We ran rev-vdW-DF2 on atomic fluorine incorporated interstitially just below the Al-terminated (100) facet of NiAl (fluorine overlayer of 4.5 atoms/nm² (3 per cell), most loosely bound atom at its most stable interstitial site within a depth of 2.15 Å, others left adsorbed) (remark: metastable, as a structure with another adatom moved lies lower) and found that its F z-coordinate relative to the top atoms of the clean slab (positive towards vacuum) is -2.03 Å, its d_min(F–Al) is 1.86 Å, its d_min(F–Ni) is 2.10 Å, its distance d_F–F to the nearest neighbouring F of the overlayer is 4.56 Å and its partial charge on F from Bader analysis is -1.01 e.
We ran DD-PBE0 on HSE06 geometries on the (Fe_Ga + Mg_Ga) complex in wurtzite gallium nitride in P6₃mc (charge 0, spin 2, about Cs symmetry, nucleus: Ga with 4 N at 1.91 to 1.98 Å, 3.21 Å from the atom with the most spin, mean of 2 alike) (remark: the isotropic part lacks core polarization) and found that its ⁶⁹Ga isotropic hyperfine coupling is 10.5 MHz and its axial hyperfine coupling constant b of ⁶⁹Ga (with A∥ = a + 2b) is 1.12 MHz.
When the reaction Co(acac)3* → Co(acac)2* + acac* on Co/Si-terminated CoSi(100) precovered with 14.1 Si per nm² (1.56 nm² cell, acac: acetylacetonate) is calculated with harmonic transition-state theory on rev-vdW-DF2 (remark: this method missed its lab check on clean surfaces' barriers; may be too fast, as any rise to the separated fragments isn't counted), the common logarithm of the reaction probability per molecule striking the surface from the gas at 300 °C is -1.1.
When gaseous SnH3(NMe2) (name: (dimethylamido)trihydridotin) is calculated with binary-encounter-Bethe (BEB) theory on G0W0 levels//ωB97X-D3(BJ) (remark: not checked against measurements), the total cross section for ionization by electron impact at 10 eV is 0.276 Å², the total cross section for ionization by electron impact at 12 eV is 0.699 Å², the total cross section for ionization by electron impact at 15 eV is 2.36 Å², the total cross section for ionization by electron impact at 20 eV is 5.71 Å², the total cross section for ionization by electron impact at 30 eV is 10.3 Å² and the total cross section for ionization by electron impact at 50 eV is 13.5 Å².
We ran rev-vdW-DF2 on H loss from cyclo[C(CH₃)CCCHCH(O)]* to the surface, giving cyclo[C(CH₂)CCCHCH(O)]* + H*, on Ir(100) (remark: not checked against measurements) and found that its ΔE_rxn (species adsorbed separately) is -0.05 eV.
We ran r2SCAN+rVV10 on an O atom (in C2F3O2; bonded to C; accepting an H bond from O) of reacted CF3COOH (split into C2F3O2 (on Cu) and H (on O)) on pristine Cu₂O (111) facet (adsorbate coverage of 0.81 per nm²) (remark: another termination may be more stable; the surface is metastable, as it has a lower form; includes a rearrangement of the slab; other products may be lower) and found that its O-C bond distance is 1.24 Å, its d(H···A) of the H-bond accepted from O is 1.45 Å and its vertical position with respect to the top non-H surface atom prior to adsorption is 2.1 Å.
When an O atom (bonded to 3 Ga; 3.33 Å from the defect) at an O vacancy holding one H (charge -1; as H on metal; the missing O was bonded to 3 Ga; nearest metals Ga at 2.0 Å, Ga at 2.0 Å, Ga at 2.6 Å, Ga at 2.7 Å and Ga at 3.0 Å) in amorphous Ga₂O₃ (a-Ga₂O₃) is calculated with r2SCAN (remark: such values missed their lab check; a learned potential made the glass; metals trap two of the electrons), the ¹⁷O quadrupole coupling C_Q (eQV_zz/h) is 4.91 MHz and the electric-field-gradient (EFG) asymmetry η is 0.65.
When RhCp(CO)2 + PH₃ → Rh(PH₂)(CO)₂ + CpH (gas phase) is calculated with transition-state theory with Eckart tunneling on ωB97M-V//ωB97X-D3(BJ) (remark: this method missed its lab check on rates), the log10 k at 100 °C (high-pressure limit, k in cm³ molecule⁻¹ s⁻¹) is -29.2, the log10 k at 200 °C (high-pressure limit, k in cm³ molecule⁻¹ s⁻¹) is -26.0, the log10 k at 300 °C (high-pressure limit, k in cm³ molecule⁻¹ s⁻¹) is -23.8 and the log10 k at 400 °C (high-pressure limit, k in cm³ molecule⁻¹ s⁻¹) is -22.3.
We ran HSE06 on the (Y_Hf + Hᵢ) complex in hafnium oxide in Pca2₁ (charge -1, spin 1/2, about C1 symmetry, nucleus: Hf with 7 O at 2.03 to 2.26 Å, 4.35 Å from the atom with the most spin) (remark: this charge is never the stable one; the electron may be partly the host's own) and found that its ∫(ρ↑ − ρ↓) dV over the atom's Voronoi cell is 0.005 electrons, its spin-up minus spin-down p occupation in the atom's PAW sphere is 0.001 electrons and its d contribution to the site's PAW-sphere spin magnetisation is 0.005 electrons.
When the reaction in which H₂O₂ in water oxidizes the silicon–germanium bond of the SiGe model cluster SiH₂(GeH₃)-GeH₃ (one-step oxidation pathway at c_etchant = 1 M, model with 4 additional explicit H₂O) is calculated with PBE0-D3(BJ)/SMD//B3LYP-D4 (remark: this method missed its lab check; ωB97M-V's barriers for Ge and SiGe are far above those from measured etch rates), the effective activation Gibbs energy at 25 °C (maximum rise above the lowest preceding minimum, reactants included) is 112.8 kJ/mol and the base-10 logarithm of the per-bond Eyring rate in s⁻¹ at 25 °C and an etchant concentration of 1 mol L⁻¹ is -7.0.
We ran r2SCAN on an O atom (bonded to 2 In and 1 Ga; 3.57 Å from the defect) at an O vacancy with one H 2.5 Å away (charge -1; as H on metal; the missing O was bonded to 3 In and 1 Ga; the metals nearest to the vacant site are Ga at 1.6 Å, In at 2.1 Å, In at 2.2 Å, In at 2.4 Å and In at 3.6 Å) in a-In–Ga–Zn–O with cation ratio In:Ga:Zn = 10:1:1 (remark: such values missed their lab check; a learned potential made the glass; the structure isn't a minimum in HSE06; metals trap two of the electrons, and in HSE06 such forms are almost never as stable as charge +1) and found that its ¹⁷O quadrupole coupling C_Q (eQV_zz/h) is -4.97 MHz and its electric-field-gradient (EFG) asymmetry η is 0.62.
When a regular Si-O bond near the interface of SiO2 on relaxed Si0.25Ge0.75(001) (0.4 Å into the Si0.25Ge0.75 from interface 1, total charge 0, reaction: Si-O + H2 → Si-H + H-O) is calculated with RPBE (remark: one path at one site in one model; not checked against measurements), the energy of the initial state with respect to the neutral site plus free H₂ is 0.42 eV and the energy at the top of the minimum-energy path relative to the unreacted neutral site and isolated H₂ is 2.44 eV.
When an unsupported (110) film with a thickness of 0.62 nm, made of ScAl₂ in Fd-3m (5 atomic planes thick, aluminum outermost on each side) is calculated with RPBE on rescaled r2SCAN geometries (remark: functionals differ widely on its moments), the largest local magnetic moment on any atom is 0.00 μB.
We ran HSE06 on r2SCAN+rVV10 geometries on polar orthorhombic (Pca21) Hf0.5Zr0.5O2 with Se on 6.25% of the anion sites (stress-free, one quasi-random Hf16Zr16O60Se4 cell, uniform polarization reversal with oxygen crossing the cation planes, through Pbcm) and found that its calculated energy band gap (at the transition state) is 2.82 eV.
We ran LAK on r2SCAN geometries on an O atom (of a hydroxyl; neighbours In at 2.25 Å (which has 5 O), In at 2.29 Å (6 O), In at 2.32 Å (6 O); H at 0.971 Å; 0.97 Å from the defect) at interstitial H (charge +1; as a hydroxyl; nearest metals Zn at 2.4 Å, In at 2.6 Å, Zn at 2.8 Å, In at 2.9 Å and In at 2.9 Å) in a-In-Zn-O (cation ratio In:Zn = 2:1) (remark: such values missed their lab check; a learned potential made the glass) and found that its ¹⁷O quadrupole coupling C_Q (eQV_zz/h) is -6.11 MHz and its electric-field-gradient (EFG) asymmetry η is 0.42.
We ran LAK on r2SCAN geometries on an O atom (bonded to 3 In; 3.22 Å from the defect) at an O vacancy with one H 4.6 Å away (charge +1; as H on metal; the missing O was bonded to 1 In and 3 Zn; the metals nearest to the vacant site are Zn at 1.9 Å, Zn at 2.3 Å, In at 2.6 Å, Zn at 2.9 Å and Ga at 3.2 Å) in InGaZnO₄ quenched into the amorphous state at 270 K ps⁻¹ (remark: such values missed their lab check; a learned potential made the glass; includes a lasting rearrangement of the glass) and found that its ¹⁷O quadrupole coupling C_Q (eQV_zz/h) is 5.04 MHz.
When the (F_O + La_Hf) complex in ordered Hf₀.₅Zr₀.₅O₂ in Pc (polar orthorhombic phase, Hf and Zr in alternate (001) planes, charge -1, spin 1/2, on the O site with 1 Hf and 2 Zr at a mean 2.11 Å, about C1 symmetry, nucleus: La with 7 O at 2.21 to 2.82 Å and 1 F at 2.44 Å, part of the defect, 3.83 Å from the atom with the most spin) is calculated with r2SCAN on HSE06 geometries (remark: hardly checked against measurements for such a metal; the isotropic part lacks core polarization), the A_iso(¹³⁹La) is 0.08 MHz and the axial component T of the ¹³⁹La A-tensor (A∥ = a_iso + 2T) is 0.47 MHz.
We ran r2SCAN on an O vacancy with added H and OH near the interface of SiO2 on Si0.75Ge0.25(001) strained to Si (in the Si₀.₇₅Ge₀.₂₅, 0.3 Å away from interface 1) (remark: one site in one model; a lower structure may be missing; not checked against measurements) and found that its binding energy (positive if bound) relative to a free H atom and a free OH radical (charge 0 before and after) is 6.60 eV, its binding energy (positive if bound) relative to a free H atom and a free OH radical (Fermi level at the VBM of Si0.75Ge0.25) is 6.60 eV, its binding energy (positive if bound) relative to a free H atom and a free OH radical (Fermi level at mid-gap of Si0.75Ge0.25) is 6.60 eV and its binding energy (positive if bound) relative to a free H atom and a free OH radical (Fermi level at the CBM of Si0.75Ge0.25) is 6.60 eV.
When gallium on a boron site at a coherent twin boundary (CTB) on (111) in boron arsenide in F-43m (rotational twin, q = 0, referenced to the corresponding bulk site) is calculated with HSE06 on r2SCAN geometries (VASP) (remark: not checked against measurements), the E_site (hexagonal stacking, 1.1 Å from the fault midplane toward the anion face) is -0.091 eV and the relative energy of the site with local cubic stacking 1.7 Å from the fault midplane on the cation-face side is -0.051 eV.
When the reaction Si-CH3 + CH3OH → Si-OCH3 + CH4 of one molecule with one Si-CH3 bond in methylated silica glass (SiCOH) with three Si atoms per methyl group (simulation cell Si₃₀C₁₀O₅₅H₃₀) (a single Si–C bond of 1.84 Å picked for a low-lying TS, where the attacked Si has 3 O and 1 C neighbours and the leaving C has 3 H and 1 Si, inclined at 110°, 111° and 112° to the bond, without the molecule (pristine bond)) is calculated with r2SCAN+rVV10 (remark: the glass is a bond-switching model), the QTAIM charge of the attacked Si center is 3.15 e and the Bader charge q(C) of the leaving atom is -0.75 e.
When an ordered monolayer of the amine C4H11N (R-NH2 → RNH2*, R = butyl) on adsorbate-free TiC(100) (areal density 3.57 nm⁻², 1-molecule supercell) is calculated with rev-vdW-DF2 (remark: this kind of calculation missed its lab check; such changes were mostly too negative), the work function shift ΔΦ on coating is -1.97 eV.
When an O atom (bonded to 2 Ga and 1 Zn at 1.88 to 2.03 Å) in a-Ga-Zn-O (cation ratio Ga:Zn = 1:1) (undefected host, quenched structure no. 7) is calculated with r2SCAN (remark: such values missed their lab check; a learned potential made the glass), the ¹⁷O quadrupole coupling C_Q (eQV_zz/h) is 6.23 MHz and the electric-field-gradient (EFG) asymmetry η is 0.52.
We ran G0W0@ωB97X-D3(BJ)//ωB97X-D3(BJ) on gaseous SI2 (name: sulfur diiodide) and found that its binding energy of occupied level 7, counted from the highest, with levels of like energy grouped is 19.7 eV.
When an O atom (neighbours In at 2.02 Å (which has 5 O), In at 2.05 Å (5 O), Zn at 2.09 Å (5 O), Zn at 2.33 Å (5 O); 2.54 Å from the defect) at an O vacancy (charge +2; the missing O was bonded to 3 In and 1 Zn; nearest metals Zn at 1.8 Å, In at 2.5 Å, In at 2.7 Å, In at 2.7 Å and Zn at 3.0 Å) in amorphous In-Zn oxide (In:Zn = 1:1) (1 eV broadening, energy scale calibrated to ZnO's measured peak) is calculated with r2SCAN with half a core hole (remark: not checked against measurements; a learned potential made the glass; includes a lasting rearrangement of the glass), the O K-edge absorption cross section at the 1st of 4 peaks is 0.84 Mb, the O K-edge XAS peak cross-section (peak 2 of 4) is 0.97 Mb, the σ_abs at the 3rd of 4 O K-edge peaks is 0.86 Mb and the O K-edge XAS peak cross-section (peak 4 of 4) is 0.44 Mb.